Task: estimate the MACE-MPA-0 (machine-learned potential) result for YSc2Al3N6 (Cm) (remark: doubtful: the cell and its end members may not have kept one structure).
Answer: enthalpy of mixing ΔH_mix from the C2/m end members YSc5N6 and YAl5N6 92.85 meV atom⁻¹

Q: What does rev-vdW-DF2 give for Mo (molybdenum)?
A: The electronic density of states near the Fermi level (within about 0.4 eV) is 0.693 states/eV per atom.